Simulation summary

- HgInGaSe2S2 in No. 5, (001) surface: DFT-r2SCAN γ_surf 0.43 J/m2
- Nb2O3 in No. 148, (21-34) surface: DFT-r2SCAN γ_surf 1.33 J/m2
- BaEuO2 in No. 166, (10-11) surface: DFT-r2SCAN γ_surf 0.62 J/m2
- Hf2Bi in No. 12, (001) surface: DFT-r2SCAN γ_surf 0.66 J/m2
- Ta2O5 in No. 225, (210) surface: DFT-r2SCAN γ_surf 0.58 J/m2
- MnFe3N4 in No. 26, (001) surface: DFT-r2SCAN γ_surf 1.39 J/m2
- YMgAlGeO6 in No. 14, (11-1) surface: DFT-r2SCAN γ_surf 1.18 J/m2
- La4Ga6O15 in No. 46, (121) surface: DFT-r2SCAN (remark: may be polar) γ_surf 1.24 J/m2
- AgMg2InS4 in No. 121, (110) surface: r2SCAN+rVV10 γ_surf 0.69 J/m2
- BiBeO(PO4) in P31, (11-20) surface: DFT-r2SCAN γ_surf 0.75 J/m2
- Nb2Ga2GeSi in No. 6, (212) surface: DFT-r2SCAN γ_surf 1.69 J/m2
- WPt4 in I4/m, (110) surface: DFT-r2SCAN γ_surf 2.35 J/m2